{"compound": "TaNiP", "space_group": "Pnma", "method": "PBEsol+DMFT", "largest screened d-shell local moment in the paramagnetic phase [μB]": 0.000, "largest instantaneous d-shell moment m_inst [μB]": 0.982, "quasi-particle mass in units of the bare band mass": 1.074}
{"compound": "MgMnRh2", "space_group": "P4/mmm", "system": "neutral Rh-on-Mg antisite, 32-atom simulation cell", "method": "PBEsol+DMFT", "largest screened d-shell local moment in the paramagnetic phase [μB]": 3.731, "largest instantaneous d-shell moment m_inst [μB]": 3.875}
{"compound": "Fe2Ni3Pt5", "space_group": "C2/m", "method": "PBEsol+DMFT", "largest screened d-shell local moment in the paramagnetic phase [μB]": 2.719, "largest instantaneous d-shell moment m_inst [μB]": 2.911}
{"compound": "NaNiO2", "space_group": "Pmmn", "system": "(010) face, d_slab = 6.8 Å", "method": "PBEsol+DMFT", "largest screened d-shell local moment in the paramagnetic phase [μB]": 1.023, "largest instantaneous d-shell moment m_inst [μB]": 1.343}
{"compound": "Al2CoS4", "space_group": "I41/amd", "system": "substitutional Ge on the Al site, 1/8 substitution", "method": "PBEsol+DMFT", "remark": "not the ground state", "largest screened d-shell local moment in the paramagnetic phase [μB]": 2.794, "largest instantaneous d-shell moment m_inst [μB]": 2.841}
{"compound": "NbTi3", "space_group": "Amm2", "system": "(010) face, d_slab = 4.7 Å", "method": "PBEsol+DMFT", "largest screened d-shell local moment in the paramagnetic phase [μB]": 0.403, "largest instantaneous d-shell moment m_inst [μB]": 1.816, "quasi-particle mass in units of the bare band mass": 1.299}
{"compound": "CrF6Na", "space_group": "Fm-3m", "method": "PBEsol+DMFT", "largest screened d-shell local moment in the paramagnetic phase [μB]": 0.968, "largest instantaneous d-shell moment m_inst [μB]": 1.649}
{"compound": "Ni5Pd", "space_group": "P-3m1", "system": "substitutional Pt on the Ni site (site 3 of 3), x_Pt = 20%", "method": "PBEsol+DMFT", "largest screened d-shell local moment in the paramagnetic phase [μB]": 0.486, "largest instantaneous d-shell moment m_inst [μB]": 1.060}
{"compound": "Co6Fe2Pt", "space_group": "C2/m", "method": "PBEsol+DMFT", "largest screened d-shell local moment in the paramagnetic phase [μB]": 1.910, "largest instantaneous d-shell moment m_inst [μB]": 2.435}
{"compound": "Co7IrRh6", "space_group": "P3m1", "system": "substitutional Ru on the Co site (site 4 of 7), x_Ru = 14.3%", "method": "PBEsol+DMFT", "largest screened d-shell local moment in the paramagnetic phase [μB]": 1.123, "largest instantaneous d-shell moment m_inst [μB]": 1.786}
{"compound": "In2Rh2Sn", "system": "(10-10) thin film, ~8 Å thick, indexed on the ordered crystal's axes, outermost In replaced by Al", "method": "PBEsol+DMFT", "largest screened d-shell local moment in the paramagnetic phase [μB]": 0.041, "largest instantaneous d-shell moment m_inst [μB]": 1.129, "quasi-particle mass in units of the bare band mass": 1.072}
{"compound": "Cs2F6KNi", "space_group": "Fm-3m", "method": "PBEsol+DMFT", "largest screened d-shell local moment in the paramagnetic phase [μB]": 2.818, "largest instantaneous d-shell moment m_inst [μB]": 2.846}
{"compound": "CoO6PbRu", "space_group": "P312", "system": "neutral Pb self-interstitial, 27-atom simulation cell", "method": "PBEsol+DMFT", "largest screened d-shell local moment in the paramagnetic phase [μB]": 1.754, "largest instantaneous d-shell moment m_inst [μB]": 2.273}
{"compound": "WTiSiC3", "space_group": "P3m1", "method": "PBEsol+DMFT", "largest screened d-shell local moment in the paramagnetic phase [μB]": 0.096, "largest instantaneous d-shell moment m_inst [μB]": 1.468, "quasi-particle mass in units of the bare band mass": 1.045}
{"compound": "La2Ir4CoAs3", "space_group": "P-4m2", "system": "neutral Ir vacancy (site 2 of 3), 30-atom cell", "method": "PBEsol+DMFT", "largest screened d-shell local moment in the paramagnetic phase [μB]": 1.392, "largest instantaneous d-shell moment m_inst [μB]": 1.804}
{"compound": "NbNi2Si4Ti", "space_group": "P4mm", "method": "PBEsol+DMFT", "largest screened d-shell local moment in the paramagnetic phase [μB]": 0.149, "largest instantaneous d-shell moment m_inst [μB]": 1.720, "quasi-particle mass in units of the bare band mass": 1.254}